Computed values

Calculations on the etch step (*NH)2(*O)SiF + HF(g) + HF(g) → (*NH)(*O)SiF2 + *NH2 + HF(g) (HF breaking the Si-N back bond, with a second HF as the proton's relay) on amorphous Si2N2O with 1.7 NH2, 3.4 OH and 3.4 NH per nm² (at the Si that starts bonded to F at 1.59, O at 1.64, N at 1.69 and N at 1.71 Å, whose 1.71 Å bond breaks, 1.18 nm² cell) with rev-vdW-DF2//r2SCAN+rVV10 (remark: r2SCAN+rVV10 missed its lab check on barriers; a higher saddle may lie on the way; its edge-sharing tetrahedra may be unusually reactive; one patch of a glass that a learned potential made; one site of one small amorphous model; the saddle covers only a later part of the step; the saddle covers only part of the step; the surface is metastable, as it has a lower form) yield an ETS (relative to separated reactants) of -0.83 eV and a backward activation energy Ea,b (adsorbed products as reference) of 0.65 eV. Calculations on gaseous SO2Cl2 (name: sulfuryl chloride) with binary-encounter-Bethe (BEB) theory on G0W0 levels//ωB97X-D3(BJ) (remark: this method missed its lab check) yield a peak electron-impact total ionization cross section (TICS) of 11.5 Å². Calculations on an O atom (bonded to 1 In and 2 Ga; 2.97 Å from the defect) at an O vacancy holding two H (charge +2; as one H on metal and a hydroxyl; the missing O was bonded to 2 Ga and 1 Zn; nearest metals Ga at 1.9 Å, Ga at 2.2 Å, Zn at 2.6 Å, Ga at 3.0 Å and Ga at 3.6 Å) in In-Ga-Zn oxide (amorphous, 1:4:1 metal atomic ratio) with r2SCAN (remark: such values missed their lab check; a learned potential made the glass) yield a C_Q(¹⁷O) of 5.37 MHz and an electric field gradient asymmetry parameter of 0.47. With rev-vdW-DF2 with HSE06 band edges, we obtain for titanium at the indium position in ordered In0.5Al0.5P in P-4m2, No. 115 (with the pure elements as reservoirs) (remark: not checked against measurements) a defect formation enthalpy with the Fermi energy at midgap of -0.02 eV and a most stable charge state with the Fermi level at midgap of 0.00 e. Calculations on an In atom (bonded to 5 O; 2.77 Å from the defect) at interstitial H (charge +1; as a hydroxyl; nearest metals Ga at 2.6 Å, In at 2.7 Å, In at 2.8 Å, In at 2.8 Å and Ga at 3.1 Å) in amorphous In-Ga-O with In:Ga = 2:1 with LAK on r2SCAN geometries (remark: such values missed their lab check, which had only other elements; a learned potential made the glass) yield a ¹¹⁵In NQCC (C_Q) of 107 MHz. Calculations on Re on As's site in monoclinic As2Se3 in P21/c (on the 4e site with 3 Se neighbours at a mean 2.43 Å) with r2SCAN+rVV10 with HSE06 band edges (remark: a lower state may be missing; spin-orbit coupling matters here, and is left out; less sure for a partly filled d or f shell; a charge may not be stable) yield an ε(2+/1+) − Ev of 0.30 eV, an Ec − ε(2+/1+) of 1.70 eV, an ε(1-/2-) − Ev of 1.92 eV and an Ec − ε(1-/2-) of 0.08 eV. With rev-vdW-DF2, we obtain for the band of the Hf-O stretch of OH bonded to Hf (mixed with the bend of OH bonded to Hf; the 3rd highest in wavenumber of 3 such; 2 modes per cell) at the reacting site before the step Hf-O-H* + GaMe3 → Hf-O-GaMe2* + CH4 (earlier: HfCl4 binds at O-H and loses Cl as HCl, then H2O replaces the grafted group's Cl with OH, releasing HCl (three times)) on α-cristobalite SiO2(101) with 4.9 single silanols per nm² (1.6 nm² cell) a mean bond distance of the stretching bonds of 2.028 angstrom. Calculations on the reaction I* + H* → HI(g) (recombinative desorption) at neighbouring atoms of two dimers in one row (Ge-I and Sn-H) on otherwise clean Ge(001)-2×1 (2.56 nm² cell) with HSE06-D3(BJ)//r2SCAN+rVV10 (remark: not checked against measurements) yield a ΔE_rxn (separated products) of 1.77 eV. With RPBE//rev-vdW-DF2, we obtain for the elementary step AlHF2* + * → AlF2* + H* on NiAl(100) with Al termination a forward activation barrier from the adsorbed reactant of 0.29 eV and an energy of the activated complex relative to the reactant in the gas phase of -1.60 eV. With r2SCAN, we obtain for Cl on C's site next to interstitial O in 4H-SiC in P63mc (4H polytype, charge +3, on the C site with 4 Si at 1.88 to 1.90 Å) a Bader charge on a single C atom at 2.8 Å from the defect centre of -2.70 e, a Bader charge on a single Si atom at 2.9 Å from the defect centre of 2.76 e, a Bader charge on a single Si atom at 3.1 Å from the defect centre of 2.73 e, a Bader charge on a single C atom at 3.1 Å from the defect centre of -2.72 e, a Bader charge on a single C atom at 3.2 Å from the defect centre of -2.72 e and a Bader charge on a single Si atom at 3.4 Å from the defect centre of 2.72 e. With HSE06 on r2SCAN+rVV10 geometries, we obtain for wurtzite ZnS alloyed with Mg at 33.3% of the cation sites (stress-free, one quasi-random Zn32Mg16S48 cell, lowest unconstrained path found for polarization reversal in 48 formula units) (remark: not checked against measurements) a polarization reversal barrier of 62.9 meV per formula unit. Calculations on the transition state of the gas-phase protolysis RhCp(CO)2 + HBr → RhBr(CO)2 + CpH (singlet path) with ωB97X-D3(BJ) yield a forming H–C bond length of 1.32 angstrom and a Mayer bond order of the forming H-C bond of 0.50. With LAK on r2SCAN geometries, we obtain for an In atom (bonded to 6 O at 2.09 to 2.37 Å) in In-Ga-Zn oxide (amorphous, 5:1:3 metal atomic ratio) (defect-free, quenched sample 5) (remark: such values missed their lab check, which had only other elements; a learned potential made the glass) a ¹¹⁵In NQCC (C_Q) of -270 MHz. Calculations on the band of the umbrella of SnH3 bonded to Ge (one mode per cell) at the reacting site after the step SnH4(g) → SnH3* + H* (at neighbouring atoms of two dimers in one row (bare Ge and bare Ge)) on clean Si(001)-2×1 (2.4 nm² cell) with PBEsol (remark: the product may have lower forms) yield a wave number (harmonic) of 609 cm-1. With rev-vdW-DF2, we obtain for the reaction SiCl4* → SiCl3* + Cl* on Si-terminated C54-TiSi2(111) precovered with 3.3 (Cp) per nm² (1.82 nm² cell) (remark: this method missed its lab check on clean surfaces' barriers; the clean surface's cell may differ in width) a transition-state destabilisation relative to the clean surface, both energies referenced to the gas (positive = less stable) of 0.43 eV. Calculations on the product complex of the gas-phase ligand exchange AlH(CH3)2 + Al(N(CH3)2)3 → Al(N(CH3)2)(CH3)2 + AlH(N(CH3)2)2 (singlet) with ωB97X-D3(BJ) yield an Al–H distance (bond broken in the reaction) of 3.93 angstrom, a MBO of the Al–H bond that breaks in the reaction of 0.00, an Al–N distance (bond broken in the reaction) of 1.96 angstrom, a MBO of the Al–N bond that breaks in the reaction of 0.64, a d(Al–N) for the bond formed by the reaction of 1.96 angstrom and a Mayer bond order of the Al–N bond formed in the reaction of 0.62. With LAK on r2SCAN geometries, we obtain for an O atom (neighbours Ga at 2.01 Å (which has 5 O), In at 2.12 Å (5 O), In at 2.16 Å (5 O), In at 2.32 Å (5 O); 2.4 Å from the defect) at an O vacancy (charge +2; the missing O was bonded to 1 In and 2 Ga; nearest metals Ga at 1.9 Å, Ga at 2.1 Å, In at 2.4 Å, In at 3.4 Å and In at 3.6 Å) in amorphous In-Ga-O with In:Ga = 1:1 (remark: such values missed their lab check; a learned potential made the glass) a C_Q(¹⁷O) of -1.60 MHz and an electric field gradient asymmetry parameter of 0.73. Calculations on the reaction W-O + HCl → W-Cl + H-O of one molecule with one W-O bond in vitreous WO3 (at one 1.69 Å bond picked as typical, with the attacked W bonded to 5 O, and the leaving O to 1 W, in the product) with r2SCAN+rVV10 (remark: a learned potential made the glass; its cells are open ones, with large voids; the attacked bond doesn't fully break) yield a leaving-group distance d(W–O_lg) at the attacked W of 1.88 angstrom, a distance of the molecule's chlorine atom from the attacked tungsten atom of 2.38 angstrom, a d(Cl_molecule–H_transferred) of 2.47 angstrom and an interatomic distance between the departing O and the migrating H of 0.97 angstrom. Calculations on the etch step (*Ge)SiH2(OH) → *GeH + SiH(OH)(g) (SiH(OH) leaving) on Ge(111) with a monolayer of H (one on each outermost Ge atom) (1.25 nm² cell) with r2SCAN+rVV10 (remark: the saddle covers only part of the step) yield a change in outward dipole moment per cell from the initial surface to the transition state of -0.08 e Å, a q_Hirshfeld(reacting Ge, TS) of 0.06 e, a q_Hirshfeld(reacting Si, TS) of 0.19 e and a q_Hirshfeld(reacting H, TS) of -0.05 e. Calculations on the etch step *Al + *OH + HF(g) + HF(g) → *Al-F + HF(g) + H2O(g) (HF turning OH into H2O, with a second HF as the proton's relay) on hydroxylated α-Al2O3(1-102) slab with a terminal OH density of 4.1 nm⁻² and a bridging OH density of 4.1 nm⁻² (1.22 nm² cell) with rev-vdW-DF2//r2SCAN+rVV10 (remark: not checked against measurements) yield an energy of the separated products relative to the separated reactants of -0.51 eV, an adsorbed product complex energy with respect to the isolated reactants of -3.14 eV and a ΔE for desorbing both volatile reaction products of 2.63 eV. With r2SCAN+rVV10, we obtain for a short-circuited TiN(111)/ZnO(0001)/TiN(111) capacitor with a wurtzite film and Ti-terminated electrodes (8 cation planes thick, rock-salt TiN strained to fit the film, single domain, at the interface that the polarization points toward) (remark: not checked against measurements; an interface reacted; the film reconstructed here) a d_int (last cation plane of the film to first plane of the electrode) of 2.53 angstrom, an electrode rumpling (first atomic layer) of 0.12 angstrom, a Q_Bader/A of the electrode's nearer half of 9.11 e/nm², an average Bader charge of the film's outermost O atoms of -1.27 e and a furthest extent of the film's oxygen beyond its last cation layer towards the electrode of 1.42 angstrom. With r2SCAN ΔSCF, we obtain for the complex formed by phosphorus at the germanium position and yttrium at the germanium position in quartz-type germanium(IV) oxide (charge 0, atom: Y with 4 O at 2.08 to 2.20 Å, part of the defect) (remark: such values missed their lab check, which had only other elements) an Y 3d core-level shift with respect to Y_Ge in the -1 charge state of 0.95 eV, an Y 3d initial-state CLS vs. Y_Ge (q = -1) of 0.90 eV and a final-state contribution to the Y 3d core-level shift relative to Y on the Ge site in charge state -1 of 0.05 eV. With r2SCAN, we obtain for the complex formed by beryllium at the aluminum position and germanium at the aluminum position in wurtzite aluminium nitride in P63mc, No. 186 (in its lowest form at each charge) (remark: not checked against measurements) a defect relaxation volume for q = 0 of -3.9 Å³, a strain derivative of the formation energy in charge state 0 under tensile biaxial strain in the (001) plane of 84 meV/%, a strain sensitivity of the defect formation energy under [100] uniaxial tensile stress, signed minimum over orientations (q = 0) of 28 meV/% and a strain derivative of the defect formation energy for uniaxial stress along [100] (tensile strain positive), charge state 0, maximum over defect orientations of 33 meV/%. Calculations on Si on N's site next to Ti on Si's site in β-Si3N4 in P63/m (charge +3, spin 1, on the N site with 3 Si at a mean 1.74 Å, about Cs symmetry, nucleus: Si with 4 N at 1.70 to 1.79 Å, 3.13 Å from the atom with the most spin, mean of 2 alike) with DD-PBE0 on HSE06 geometries yield a spin density integrated over the atom's Voronoi cell of 0.004 electrons. Calculations on the complex formed by nitrogen at the oxygen position and nitrogen at the oxygen position in ordered Hf0.5Zr0.5O2 in Pc, No. 7 (an ordered alloy, in its lowest form at each charge) with r2SCAN (remark: the spin is unsure; not checked against measurements) yield a lowest eigenvalue of the elastic dipole tensor in charge state +2, with the Fermi level at the VBM (positive for lattice expansion) of 5.8 eV, an intermediate principal component of the defect elastic dipole in charge state +2, Fermi energy at the valence-band maximum, positive for a defect that expands the host of 9.5 eV and a P_max(q = +2, EF = E_VBM), largest eigenvalue of the elastic dipole tensor (positive = expansion) of 16.2 eV. Calculations on an O atom (bonded to 2 In and 2 Zn; 2.91 Å from the defect) at an O vacancy holding one H (charge +1; as H on metal; the missing O was bonded to 1 In and 3 Zn; nearest metals Zn at 1.7 Å, Zn at 2.2 Å, In at 2.2 Å, Zn at 2.5 Å and Zn at 3.2 Å) in amorphous In-Zn-O with In:Zn = 1:3 with LAK on r2SCAN geometries (remark: such values missed their lab check; a learned potential made the glass) yield a C_Q(¹⁷O) of 2.11 MHz. Calculations on HfB2 (hafnium diboride) in P6/mmm, No. 191 (AlB2-type structure, in shear on (10-10) along [-12-10], other stresses relaxed) with r2SCAN yield a normal strain εn across the shear plane at γ = 1.4% of 0.0 %, a normal strain εn across the shear plane at γ = 3.5% of 0.1 %, a normal strain εn across the shear plane at γ = 7% of 0.3 %, a normal strain εn across the shear plane at γ = 10.5% of 0.7 %, a normal strain εn across the shear plane at γ = 14% of 1.2 % and a normal strain εn across the shear plane at γ = 17.5% of 1.8 %. Calculations on a surface Hf atom (bonded to 5 O and N, and to O of the adsorbate; 1.2 Å below the adsorbate-free surface's top heavy atom) beside intact adsorbed CO2 on aminated m-HfO2(001) with 3.8 bridging NH2/nm² and 3.8 bridging OH/nm² (coverage 0.95 per nm²) with PBEsol ΔSCF on r2SCAN+rVV10 geometries (remark: its lab check passed, but had no case like this; the surface is metastable, as it has a lower form; at best metastable, as a reacted form is lower; less sure for a transition metal in a compound) yield a Hf 4f7/2 binding energy shift relative to the substrate peak of 0.04 eV. With PBEsol on HSE06 geometries, we obtain for the complex formed by manganese at the gallium position and a lithium interstitial defect in wurtzite gallium mononitride in P63mc, No. 186 (charge +1, spin 2, about C1 symmetry) a net unpaired spin on all gallium atoms combined of 0.15 electrons, a net unpaired spin on all lithium atoms combined of 0.03 electrons, a net unpaired spin on all manganese atoms combined of 3.53 electrons and a net unpaired spin on all nitrogen atoms combined of 0.30 electrons. With r2SCAN+rVV10//rev-vdW-DF2, we obtain for the dissociation of adsorbed CH3OH into adsorbed CH2OH and H on CO-precovered Mo(321) (9.0 CO per nm²) (1.11 nm² cell) (remark: the same calculation in rev-vdW-DF2 missed its lab check on clean surfaces' barriers; the layer rearranges into a higher form than its reference, and a lower one may exist; the layer has a lower arrangement that the search missed; the search may have missed a lower arrangement of the layer) an ETS − E(separately adsorbed products) of 1.06 eV. With r2SCAN on HSE06 geometries, we obtain for Al on Ti's site next to interstitial H in rutile TiO2 in P42/mnm (charge +1, spin 1/2, about C1 symmetry, nucleus: O with 1 Al at 1.94 Å and 2 Ti at 2.14 to 2.16 Å, with the most spin) a CQ(¹⁷O) of -12.2 MHz and a spin density integrated over the atom's Voronoi cell of 0.780 electrons. Calculations on the gas-phase reaction Ru(acac)2(CO) + C6H5OH → RuH(OC6H5)(acac)2(CO) (second reactant: a molecular model of a phenolic hydroxyl; surface modeled: an oxidised carbon mask, or a resist; acac: acetylacetonate) with ωB97X-D3(BJ) (remark: a species has a lower, rearranged form; the path may end in a higher isomer of the product; a species is a high-lying triplet, not what would really form) yield a molar reaction entropy ΔrS at T = 298 K and p = 1 bar of -149.0 J/(mol K) and a zero-point energy correction to the reaction enthalpy of -11.8 kJ/mol.